Computed values

| formula | space group | functional | result |
|---|---|---|---|
| LiGaHfCl6 | P-31c | r²SCAN+rVV10 | electron DOS effective mass 2.5 m_e; effective density of states at the conduction band edge at 300 K 1e+20 per cm³; energy separation to the next conduction band 0.16 eV; valence-band hole effective mass 0.80 m_e; density-of-states mass m<sub>d</sub>* for holes 0.77 m_e; valence band effective density of states N<sub>v</sub> at 300 K 1.7e+19 per cm³ |
| TlY(SO<sub>4</sub>)<sub>2</sub> | #164 | r²SCAN | average atomic basin volume of thallium from Bader analysis 31.0 Å3; average atomic basin volume of yttrium from Bader analysis 12.5 Å3; average atomic basin volume of sulfur from Bader analysis 3.5 Å3; average atomic basin volume of oxygen from Bader analysis 17.5 Å3 |
| Cs<sub>2</sub>S<sub>2</sub>O<sub>7</sub> (cesium disulfate) | #15 | HSE06 | theoretical smallest valence-to-conduction band separation at the same k-point 7.13 eV; theoretical band gap including spin-orbit coupling 7.13 eV |
| CoSn<sub>4</sub> | #43 | r²SCAN | N(E<sub>F</sub>) 0.49 per eV per atom |